Calculated properties

C15 ScAl$_2$ (Fd-3m), neutral Al vacancy (VAl), scandium-rich, 24 atoms/cell / PBE / defect formation energy 1.1 eV
Mg2ZnO3 (P-3m1), neutral O vacancy (next to 6 Mg), 24-atom cell, from the pure elements / PBEsol / defect formation energy 6.8 eV
trigonal TaSiC$_2$ (P3m1), neutral native Ta interstitial ($\mathrm{Ta_{i}}$), vs. pure elements, 36 atoms/cell / SevenNet-l3i5 (machine-learned potential) / defect formation energy 3.6 eV
orthorhombic In$_3$AlNP$_3$ (Amm2), neutral In vacancy (VIn) (next to 1 N), vs. pure elements, 32 atoms/cell / PBE / defect formation energy 3.9 eV
Sn4SSeTe2 (P2/m), neutral S-on-Te antisite (site 1 of 2), under -1.5% of biaxial strain in the (001) plane (on the ordered crystal's own axes), 32-atom cell, from the pure elements / LDA / defect formation energy -0.3 eV
orthorhombic beryllium bromide BeBr$_2$ (Ibam), neutral interstitial F ($\mathrm{F_{i}}$), beryllium-rich, 30 atoms/cell / SevenNet-0+D3(BJ) (machine-learned potential) / defect formation energy -2.0 eV
trigonal Al$_6$PN$_2$As$_3$ (P31m), neutral antisite Al on the As sublattice (AlAs), vs. pure elements, 36 atoms/cell / PET-OMAD-S+D3(BJ) (machine-learned potential) / defect formation energy 2.5 eV
tetragonal HfSi$_5$N$_8$ (I-4), neutral Si vacancy (VSi) (site 2 of 2), vs. pure elements, 28 atoms/cell / MACE-MPA-0 (machine-learned potential) (remark: doubtful: the cell, or its vacuum, may be too small for this result) / defect formation energy 7.2 eV
cubic yttrium boride YB$_6$ (Pm-3m), neutral interstitial N ($\mathrm{N_{i}}$), yttrium-rich, 28 atoms/cell / r²SCAN / defect formation energy 1.3 eV
IrPtNi2Si4 (Pm), neutral Ni-on-Pt antisite, 32-atom cell, from the pure elements / PBEsol / defect formation energy 0.4 eV
antifluorite Mg$_2$Sn, neutral native Mg interstitial ($\mathrm{Mg_{i}}$), tin-rich, 24 atoms/cell / PBEsol (remark: doubtful) / defect formation energy 0.9 eV
Li2HgI4 (P-42m), neutral Hg vacancy, 28-atom cell, from the pure elements / LDA (remark: doubtful: it includes the strain energy of another functional's geometry) / defect formation energy 2.6 eV
orthorhombic tantalum niobium nitride TaNbN$_2$ (Amm2), neutral antisite Nb on the Ta sublattice (NbTa), in-plane strain: +3% biaxial, plane: (11-20), cell size: 32 atoms, μ$_i$ = μ$_i$(pure element) / r²SCAN / defect formation energy -0.2 eV
clausthalite (PbSe), neutral antisite Pb on the Se sublattice (PbSe), lead-rich, 32 atoms/cell / PBE / defect formation energy 1.5 eV
SrGe2 (P-3m1), neutral Sr interstitial, 27-atom cell, Sr-rich / PBE+D3(BJ) (remark: doubtful: it includes the strain energy of another functional's geometry) / defect formation energy 2.6 eV
trigonal AlBNP (P3m1), neutral N vacancy (VN), biaxially strained by -1% in the (0001) plane (ordered-cell indices), supercell of 36 atoms, chemical potentials of the pure elements / PBE+D3 (remark: doubtful: it includes the strain energy of another functional's geometry) / defect formation energy 4.8 eV
cubic indium telluride InTe (Fm-3m), neutral Te vacancy (VTe), indium-rich, 32 atoms/cell / PET-MAD-S 1.6 (machine-learned potential) / defect formation energy 0.7 eV
trigonal PtSeTe (P3m1), neutral antisite Se on the Pt sublattice (SePt), vs. pure elements, 27 atoms/cell / PET-MAD-S 1.6 (machine-learned potential) (remark: doubtful: it includes the strain energy of another functional's geometry) / defect formation energy 1.7 eV
NiAs-type PtSb, neutral Sb vacancy (VSb), antimony-rich, 32 atoms/cell / PBE / defect formation energy 1.6 eV
rhombohedral cesium calcium hydride CsCaH$_3$ (R-3m), neutral H vacancy (VH), biaxially strained by -1% in the (111) plane (ordered-cell indices), supercell of 45 atoms, chemical potentials of the pure elements / r²SCAN / defect formation energy 1.4 eV
GaAlP2 (R3m), neutral Al-on-P antisite (next to 1 Al and 3 Ga), 28-atom cell, from the pure elements / LDA (remark: doubtful: it includes the strain energy of another functional's geometry) / defect formation energy 3.5 eV
triclinic tin silicide Sn$_3$Si$_5$ (P1), neutral antisite Si on the Sn sublattice (SiSn) (next to 2 Si and 2 Sn), silicon-rich, 32 atoms/cell / r²SCAN (remark: doubtful: it includes the strain energy of another functional's geometry) / defect formation energy 0.0 eV
CuAgAs₂S₂ (Pmn2₁), neutral Cu antisite on the Ag site, 24-atom cell, μ_i = μ_i(pure element) / PBE / defect formation energy -0.2 eV
cubic lithium zinc chloride Li$_6$ZnCl$_8$ (Fm-3m), neutral interstitial Cu ($\mathrm{Cu_{i}}$), vs. pure elements, 30 atoms/cell / RPBE / defect formation energy 2.7 eV
orthorhombic Cu$_2$ZnSnS$_2$Se$_2$ (Fmm2), neutral native S interstitial ($\mathrm{S_{i}}$), vs. pure elements, 32 atoms/cell / r2SCAN+rVV10 (remark: doubtful: it includes the strain energy of another functional's geometry) / defect formation energy 1.9 eV
trigonal magnesium manganese telluride MgMnTe$_2$ (P3m1), neutral Mg vacancy (VMg) (site 1 of 3), vs. pure elements, 36 atoms/cell / PBEsol / defect formation energy 2.6 eV
monoclinic Al$_4$As$_2$PSb (Pm), neutral antisite Al on the As sublattice (AlAs) (site 1 of 2), vs. pure elements, 32 atoms/cell / PBE / defect formation energy 3.3 eV
epsilon-ZrH$_2$, neutral native H interstitial ($\mathrm{H_{i}}$), hydrogen-rich, 24 atoms/cell / PBEsol / defect formation energy 0.3 eV
orthorhombic Al$_2$AsPO$_8$ (P222), neutral antisite As on the Al sublattice (AsAl) (site 2 of 2), vs. pure elements, 24 atoms/cell / r²SCAN (remark: doubtful: it includes the strain energy of another functional's geometry) / defect formation energy 6.8 eV
Au2Pb (Fd-3m), neutral Pb vacancy, 24-atom cell, Pb-rich / PBEsol (remark: doubtful) / defect formation energy 0.9 eV
trigonal Ge$_2$InSbTe$_5$ (P3m1), neutral antisite Sb on the Te sublattice (SbTe) (site 5 of 5), vs. pure elements, 36 atoms/cell / MACE-MPA-0 (machine-learned potential) (remark: doubtful: it includes the strain energy of another functional's geometry) / defect formation energy 0.7 eV
BiSbO4 (Cmmm), neutral O vacancy (2-fold site), 24-atom cell, from the pure elements / MACE-MPA-0 (machine-learned potential) / defect formation energy 2.6 eV